Computed values

Q: What does DFT (r2SCAN) give for RhMg4 in Pbam?
A: The resistivity–mean free path product along the worst axis is 14.6 ×10⁻¹⁶ Ω m².

Q: What does DFT (r2SCAN) give for Ag4Sc4La5 in I4/m?
A: The resistivity–mean free path product along the worst axis is 38.4 ×10⁻¹⁶ Ω m² and the spin polarisation of the current is 2 %.